Computed values

When Ga$_{4}$GeS$_{4}$ (#82) (wavelength: 1550) is calculated with crystal optics for second-harmonic generation (r2SCAN+rVV10's bands, shifted to HSE06's gap), the Δn(1550 nm) is 0.028 and the shortest phase-matched second-harmonic wavelength is 1296 nm.